compound  space group  functional  remark  formation energy [eV/atom]
TiW2NiSi4  Pm  DFT (PBEsol)  -  -0.30
LaSiTe₃  P3̄1m  r²SCAN+D3(BJ)  -  -0.92
ordered Sn₀.₅Ge₁.₅Pb₃  I4̄m2  PET-OMAD-S (machine-learned potential)  -  0.25
NiCd₆  R3̄  SevenNet-l3i5 (machine-learned potential)  -  0.03
GaIrTiCa  F4̄3m  SCAN  -  -0.55
TiGeO₄  P2₁/c  MACE-MPA-0 (machine-learned potential)  -  -2.46
Au5Zn4Pb  P4/mmm  WC  doubtful: it includes the strain energy of another functional's geometry  -0.16
Mo7Co6  R-3m  DFT (r2SCAN)  -  0.10
SnAuAs  C2  DFT (r2SCAN)  -  -0.11
Ti6CoAu  I4/mmm  r²SCAN-L  doubtful: it includes the strain energy of another functional's geometry  -0.13
Pd₅MnCo₆Fe₄  P1̄  DFT (PBEsol)  -  0.09
SnSiO₃  Cmcm  DFT (r2SCAN)  -  -2.04